{"compound": "Hf4MoIr3", "space_group": "Fmmm", "method": "r²SCAN", "remark": "doubtful: the k-mesh, or the interpolation on it, may be too coarse", "lattice constant a [Å]": 6.592, "lattice constant b [Å]": 6.552}
{"compound": "Fr5Br2I3", "space_group": "C2/m, No. 12", "method": "HSE06", "lattice constant a [Å]": 18.20, "lattice constant b [Å]": 5.504, "lattice constant c [Å]": 13.44, "density [g/cm³]": 4.691, "mean distance to the nearest neighbour [Å]": 3.831, "β of the conventional cell [°]": 119.4}
{"compound": "SnSi3C2Ge2", "space_group": "Pm", "method": "r²SCAN", "lattice constant a [Å]": 6.279, "lattice constant b [Å]": 3.604, "lattice constant c [Å]": 12.00}
{"compound": "PdTiSi", "space_group": "Pnma, No. 62", "system": "Bi-on-Ti substitution, on 1 of 8 sublattice sites", "method": "r²SCAN", "lattice constant a [Å]": 6.426, "lattice constant b [Å]": 3.839, "lattice constant c [Å]": 7.464, "mean distance from the doped site to its 15 nearest neighbours [Å]": 3.064, "change in volume per atom [%]": 4.200}
{"compound": "In3PSb2", "space_group": "P3m1, No. 156", "system": "Se-on-P substitution (site 2 of 2), on 1 of 6 sublattice sites", "method": "r²SCAN", "lattice constant a [Å]": 4.516, "lattice constant c [Å]": 21.99, "mean distance from the doped site to its 4 nearest neighbours [Å]": 2.836, "change in volume per atom [%]": 1.167}
{"compound": "TaNb5P6", "space_group": "C2", "system": "Se substituting for P (site 1 of 4), 1 in 18", "method": "r²SCAN", "lattice constant a [Å]": 4.722, "lattice constant b [Å]": 11.50, "lattice constant c [Å]": 7.462, "mean distance from the doped site to its 6 nearest neighbours [Å]": 2.594, "change in volume per atom [%]": 0.590}
{"compound": "Al8TaTi3", "space_group": "Amm2, No. 38", "method": "r²SCAN", "lattice constant a [Å]": 7.972, "lattice constant b [Å]": 3.905, "lattice constant c [Å]": 12.13}
{"compound": "CoSeBr", "space_group": "C2/m, No. 12", "method": "r²SCAN+rVV10", "lattice constant a [Å]": 13.17, "lattice constant b [Å]": 3.434, "lattice constant c [Å]": 6.152, "density [g/cm³]": 5.833, "mean distance to the nearest neighbour [Å]": 2.371, "β of the conventional cell [°]": 116.9}
{"compound": "Sn3TaS8", "space_group": "C2/m, No. 12", "system": "As-on-S substitution (site 3 of 4), on 1 of 24 sublattice sites", "method": "r²SCAN+D3(BJ)", "lattice constant a [Å]": 13.44, "lattice constant b [Å]": 3.595, "lattice constant c [Å]": 12.84, "mean distance from the doped site to its 3 nearest neighbours [Å]": 2.642, "change in volume per atom [%]": 0.692}
{"compound": "Cu3Si", "space_group": "Pm-3m", "method": "r²SCAN", "lattice constant a [Å]": 3.597, "density [g/cm³]": 7.801, "mean distance to the nearest neighbour [Å]": 2.544, "shortest distance between two atoms [Å]": 2.544}
{"compound": "Ga2Te5", "space_group": "I4/m, No. 87", "system": "Ni-on-Te substitution (4-fold site), on 1 of 20 sublattice sites", "method": "r²SCAN", "lattice constant a [Å]": 8.046, "lattice constant c [Å]": 6.922, "mean distance from the doped site to its 4 nearest neighbours [Å]": 2.579, "change in volume per atom [%]": -2.527}
{"compound": "Ga7InN8", "space_group": "Pm, No. 6", "system": "Al-on-Ga substitution (site 2 of 7), on 1 of 14 sublattice sites", "method": "r²SCAN", "lattice constant a [Å]": 5.587, "lattice constant b [Å]": 3.218, "lattice constant c [Å]": 10.50, "mean distance from the doped site to its 4 nearest neighbours [Å]": 1.910, "change in volume per atom [%]": -0.527}
{"compound": "Cd3Pb4SeTe6", "space_group": "C2/m, No. 12", "system": "Sn-on-Pb substitution (next to 2 Se and 4 Te), 8.33% Sn doping", "method": "PBEsol", "lattice constant a [Å]": 14.48, "lattice constant b [Å]": 4.394, "lattice constant c [Å]": 13.15, "mean distance from the doped site to its 6 nearest neighbours [Å]": 3.096, "change in volume per atom [%]": -0.133}
{"compound": "L12 Ru3Nb", "system": "Cd-on-Ru substitution, on 1 of 24 sublattice sites", "method": "r²SCAN", "lattice constant a [Å]": 3.884, "mean distance from the doped site to its 12 nearest neighbours [Å]": 2.810, "change in volume per atom [%]": 0.981}
{"compound": "AlCo2Si2", "space_group": "P-3m1, No. 164", "system": "Ge-on-Co substitution, on 1 of 12 sublattice sites", "method": "r²SCAN", "lattice constant a [Å]": 3.956, "lattice constant c [Å]": 4.579, "mean distance from the doped site to its 11 nearest neighbours [Å]": 2.596, "change in volume per atom [%]": 3.155}
{"compound": "CuPd3Pt2", "space_group": "P4/mmm, No. 123", "method": "r²SCAN", "lattice constant a [Å]": 2.757, "lattice constant c [Å]": 11.41, "density [g/cm³]": 14.79, "mean distance to the nearest neighbour [Å]": 2.684, "shortest distance between two atoms [Å]": 2.611}
{"compound": "AlGa2P2Sb", "space_group": "Fmmm, No. 69", "method": "r²SCAN", "lattice constant a [Å]": 5.382, "lattice constant b [Å]": 5.384, "lattice constant c [Å]": 15.82, "density [g/cm³]": 5.074, "mean distance to the nearest neighbour [Å]": 2.528, "mean distance from Sb to its 6 nearest neighbours [Å]": 2.739}
{"compound": "δ-HfN", "system": "Zr-on-Hf substitution, on 1 of 27 sublattice sites", "method": "r²SCAN", "lattice constant a [Å]": 4.528, "mean distance from the doped site to its 6 nearest neighbours [Å]": 2.303, "change in volume per atom [%]": 0.177}
{"compound": "rock-salt ScSe", "space_group": "Fm-3m", "system": "Lu substituting for Sc, 1 in 16", "method": "r²SCAN", "lattice constant a [Å]": 5.473, "mean distance from the doped site to its 6 nearest neighbours [Å]": 2.762, "change in volume per atom [%]": 0.634}
{"compound": "Cu2ZnSiSe2Te2", "space_group": "C2", "system": "Sb substituting for Si, 1 in 4", "method": "r²SCAN", "lattice constant a [Å]": 13.00, "lattice constant b [Å]": 5.788, "lattice constant c [Å]": 5.792, "mean distance from the doped site to its 4 nearest neighbours [Å]": 2.768, "change in volume per atom [%]": 2.629}
{"compound": "Al5Sb3Te3", "space_group": "Pm, No. 6", "method": "r²SCAN", "lattice constant a [Å]": 4.298, "lattice constant b [Å]": 12.91, "lattice constant c [Å]": 6.165}
{"compound": "Sn2CdPbSe4", "space_group": "P2/m, No. 10", "method": "r²SCAN", "lattice constant a [Å]": 7.312, "lattice constant b [Å]": 4.232, "lattice constant c [Å]": 7.345}
{"compound": "IrMoSi", "space_group": "Pnma, No. 62", "system": "Al-on-Si substitution, on 1 of 8 sublattice sites", "method": "r²SCAN", "lattice constant a [Å]": 6.297, "lattice constant b [Å]": 3.813, "lattice constant c [Å]": 7.107, "mean distance from the doped site to its 9 nearest neighbours [Å]": 2.576, "change in volume per atom [%]": 0.750}
{"compound": "NiVBaP2", "space_group": "I-4m2, No. 119", "method": "PBEsol", "lattice constant a [Å]": 3.860, "lattice constant c [Å]": 12.51, "density [g/cm³]": 5.504, "mean distance to the nearest neighbour [Å]": 2.499, "shortest distance between two atoms [Å]": 2.294}
{"compound": "Mg7Sb", "space_group": "P-6m2", "system": "In substituting for Mg (site 2 of 3), 1 in 42", "method": "r²SCAN", "lattice constant a [Å]": 6.267, "lattice constant c [Å]": 5.348, "mean distance from the doped site to its 12 nearest neighbours [Å]": 3.221, "change in volume per atom [%]": 0.528}
{"compound": "HfNi2As2", "space_group": "P-3m1", "method": "r²SCAN", "lattice constant a [Å]": 3.939, "lattice constant c [Å]": 5.886}
{"compound": "Nb5TiC2N4", "space_group": "P1, No. 1", "system": "O-on-C substitution (next to 6 Nb), on 1 of 8 sublattice sites", "method": "r²SCAN", "lattice constant a [Å]": 3.115, "lattice constant b [Å]": 6.281, "lattice constant c [Å]": 6.961, "mean distance from the doped site to its 6 nearest neighbours [Å]": 2.370, "change in volume per atom [%]": 0.095}
{"compound": "MnBaO3", "space_group": "R3m, No. 160", "method": "r²SCAN", "lattice constant a [Å]": 5.664, "lattice constant c [Å]": 20.88}
{"compound": "Y2GeO5", "space_group": "C2/c, No. 15", "system": "C-on-O substitution (site 5 of 5), on 1 of 20 sublattice sites", "method": "HSE06", "lattice constant a [Å]": 14.79, "lattice constant b [Å]": 6.881, "lattice constant c [Å]": 10.55, "mean distance from the doped site to its nearest neighbour [Å]": 1.897, "change in volume per atom [%]": 0.843}
{"compound": "Nb2NiS4Te2", "space_group": "C2/m, No. 12", "method": "r²SCAN+D3(BJ)", "lattice constant a [Å]": 12.77, "lattice constant b [Å]": 3.353, "lattice constant c [Å]": 9.919, "density [g/cm³]": 5.464, "mean distance to the nearest neighbour [Å]": 2.386, "mean distance from Te to its 3 nearest neighbours [Å]": 2.712}
{"compound": "In3Zn8La3", "space_group": "C2/m, No. 12", "system": "Cd-on-In substitution (8-fold site), on 1 of 6 sublattice sites", "method": "r²SCAN", "lattice constant a [Å]": 14.39, "lattice constant b [Å]": 9.641, "lattice constant c [Å]": 4.506, "mean distance from the doped site to its 2 nearest neighbours [Å]": 2.682, "change in volume per atom [%]": -0.406}
{"compound": "MoHfSb4", "space_group": "Cm, No. 8", "system": "Bi-on-Sb substitution (next to 3 Hf and 2 Mo), on 1 of 32 sublattice sites", "method": "r²SCAN", "lattice constant a [Å]": 10.32, "lattice constant b [Å]": 3.674, "lattice constant c [Å]": 8.442, "mean distance from the doped site to its 5 nearest neighbours [Å]": 2.992, "change in volume per atom [%]": 0.237}